Simulation summary

r2SCAN meta-GGA gives InGaAlN3 in #36 (remark: without LO-TO splitting) a highest Γ-point phonon frequency of 740 cm^-1.
optB88-vdW gives YIrP2 in I-4m2 (remark: without LO-TO splitting) a highest Γ-point phonon frequency of 365 cm^-1.
r2SCAN meta-GGA gives Sr2CuInO3S in #129 (-0.8% biaxial strain in the (001) plane) a total energy per atom referenced to zero strain of 1.247 meV atom⁻¹ and a mean in-plane stress (negative in compression) of -1.551 GPa.
HSE06 hybrid DFT gives full-Heusler ZrRu2Sn (remark: doubtful) a calculated lowest direct bandgap of 0.540 eV.
rev-vdW-DF2 predicts that Ga7PSb6 in #119 (remark: doubtful: it includes the strain energy of another functional's geometry) has a heat of formation of -0.13 eV/atom.
DFT (PBEsol) predicts that Li2YSbSe4 in P2/m has a polycrystalline transverse sound velocity of 2.305 km/s and a θD^el of 270.4 K.
PET-OMat-S (machine-learned potential) predicts that Mo7Al in #65 has a Hill shear modulus of 81.67 GPa, a Young's modulus (Voigt–Reuss–Hill average) of 218.5 GPa, a Voigt-Reuss-Hill Poisson ratio ν_VRH of 0.338, a polycrystalline longitudinal sound velocity of 5.989 km/s, a polycrystalline transverse sound velocity of 2.965 km/s and a θD^el of 396.4 K.
GW (G₀W₀@PBE) predicts that MoP in P-6m2 has a DOS near EF (about ±0.2 eV) of 0.405 states/eV per atom and a ⟨vF⟩ of 6.263 10⁵ m/s.
HISS predicts that CoCu2 in #189 has a calculated Eg of 0.00 eV.
vdW-DF-cx predicts that NaLi2P in #225 has an atomic volume of 15.7 A^3/atom.
r²SCAN+D3(BJ) gives Cd2Sn3O8 in #12 (at 1.5 GPa) a mean clamped-ion dielectric constant of 3.961 and a n∞ (orientational average) of 1.990.
PET-OMAD-S (machine-learned potential) predicts that KTe in Pbam has a Hill shear modulus of 9.99 GPa, a Young's modulus (Voigt–Reuss–Hill average) of 25.06 GPa, a Voigt-Reuss-Hill Poisson ratio ν_VRH of 0.254, a polycrystalline longitudinal sound velocity of 2.724 km/s, a polycrystalline transverse sound velocity of 1.564 km/s and a θD^el of 159.8 K.